Within r2SCAN+D3(BJ), trigonal hafnium molybdenum oxide HfMo2O8 (space group P-3m1) is found to have an average volume per atom of 15.8 A^3/atom.
Within HSE06, RaPtCl6 (space group R-3m) is found to have an average volume per atom of 27.7 A^3/atom.
Within EAM (force field), Ta3W2Mo (space group Cmmm) (+0.5% biaxial strain in the (100) plane) is found to have an average volume per atom of 16.8 A^3/atom.
Within PET-OMat-S (machine-learned potential), monoclinic scandium rhodium cobalt silicide ScRhCoSi2 (space group C2) is found to have an average volume per atom of 14.7 A^3/atom.
Within GGA-PBEsol, monoclinic intermetallic Nb5Ag3 (space group C2/m) is found to have an average volume per atom of 17.3 A^3/atom.
trigonal TiP2O6F2 (space group P-3) (at 0.5 gigapascals) was studied in SevenNet-0+D3(BJ) (machine-learned potential), where its average volume per atom equals 12.9 A^3/atom.
hexagonal silver lead tin oxide Ag2PbSnO4 (space group P-6m2) (at 9 gigapascals) was studied in r²SCAN, where its average volume per atom equals 15.5 A^3/atom.
cubic Zr4BN3 (space group Pm-3m) (at 2 gigapascals) was studied in PET-OMat-S (machine-learned potential), where its average volume per atom equals 12.6 A^3/atom.